Calculated properties

AgCuIn2Se4 (I-42m); r2SCAN+rVV10; vibrational free energy (50 K) 23 meV/atom; vibrational free energy (100 K) 16 meV/atom; vibrational free energy (200 K) -11 meV/atom; vibrational free energy (298 K) -49 meV/atom; vibrational free energy (600 K) -209 meV/atom; vibrational free energy (1000 K) -481 meV/atom
tetragonal V₃Te₂ (I4/mmm, tetragonal); r2SCAN+rVV10; vibrational free energy (50 K) 29 meV/atom; vibrational free energy (100 K) 25 meV/atom; vibrational free energy (200 K) 5 meV/atom; vibrational free energy (298 K) -26 meV/atom; vibrational free energy (600 K) -164 meV/atom; vibrational free energy (1000 K) -407 meV/atom
matlockite-type barium hydride bromide; r2SCAN+rVV10; vibrational free energy (50 K) 59 meV/atom; vibrational free energy (100 K) 54 meV/atom; vibrational free energy (200 K) 33 meV/atom; vibrational free energy (298 K) 3 meV/atom; vibrational free energy (600 K) -123 meV/atom; vibrational free energy (1000 K) -346 meV/atom
orthorhombic gold difluoride (Immm, orthorhombic); r2SCAN+rVV10; vibrational free energy (50 K) 39 meV/atom; vibrational free energy (100 K) 34 meV/atom; vibrational free energy (200 K) 16 meV/atom; vibrational free energy (298 K) -12 meV/atom; vibrational free energy (600 K) -140 meV/atom; vibrational free energy (1000 K) -368 meV/atom
Mg2Mn(PO4)2 (P21/c); r2SCAN+U; vibrational free energy (50 K) 90 meV/atom; vibrational free energy (100 K) 89 meV/atom; vibrational free energy (200 K) 82 meV/atom; vibrational free energy (298 K) 69 meV/atom; vibrational free energy (600 K) -3 meV/atom; vibrational free energy (1000 K) -150 meV/atom
Mg2SiSe4 (Pnma); DFT-r2SCAN; vibrational free energy (50 K) 35 meV/atom; vibrational free energy (100 K) 32 meV/atom; vibrational free energy (200 K) 14 meV/atom; vibrational free energy (298 K) -15 meV/atom; vibrational free energy (600 K) -143 meV/atom; vibrational free energy (1000 K) -373 meV/atom
NdCrS3 (Pnma); DFT-r2SCAN; vibrational free energy (50 K) 40 meV/atom; vibrational free energy (100 K) 38 meV/atom; vibrational free energy (200 K) 24 meV/atom; vibrational free energy (298 K) 1 meV/atom; vibrational free energy (600 K) -113 meV/atom; vibrational free energy (1000 K) -323 meV/atom
tetragonal AgCuPdF₆ (P4₂nm, tetragonal); DFT-r2SCAN; vibrational free energy (50 K) 41 meV/atom; vibrational free energy (100 K) 38 meV/atom; vibrational free energy (200 K) 23 meV/atom; vibrational free energy (298 K) -2 meV/atom; vibrational free energy (600 K) -120 meV/atom; vibrational free energy (1000 K) -334 meV/atom
monoclinic Sr₂TiO(PO₄)₂ (Cc, monoclinic); DFT-r2SCAN; vibrational free energy (50 K) 83 meV/atom; vibrational free energy (100 K) 82 meV/atom; vibrational free energy (200 K) 73 meV/atom; vibrational free energy (298 K) 58 meV/atom; vibrational free energy (600 K) -22 meV/atom; vibrational free energy (1000 K) -181 meV/atom
trigonal SrCa₂Sb₂ (P3̄m1, trigonal); r2SCAN+rVV10; vibrational free energy (50 K) 22 meV/atom; vibrational free energy (100 K) 16 meV/atom; vibrational free energy (200 K) -10 meV/atom; vibrational free energy (298 K) -47 meV/atom; vibrational free energy (600 K) -205 meV/atom; vibrational free energy (1000 K) -474 meV/atom
trigonal BaSi₄O₉ (P321, trigonal); DFT-r2SCAN; vibrational free energy (50 K) 97 meV/atom; vibrational free energy (100 K) 96 meV/atom; vibrational free energy (200 K) 90 meV/atom; vibrational free energy (298 K) 79 meV/atom; vibrational free energy (600 K) 14 meV/atom; vibrational free energy (1000 K) -123 meV/atom
rhombohedral NiZrF₆ (R3̄, rhombohedral); r2SCAN+U; vibrational free energy (50 K) 51 meV/atom; vibrational free energy (100 K) 49 meV/atom; vibrational free energy (200 K) 36 meV/atom; vibrational free energy (298 K) 15 meV/atom; vibrational free energy (600 K) -90 meV/atom; vibrational free energy (1000 K) -286 meV/atom